Simulation summary

formula; symmetry; theory; calculated minimum vertical gap between the valence and conduction bands [eV]
SnTaO3F; #7; r2SCAN+rVV10; 2.94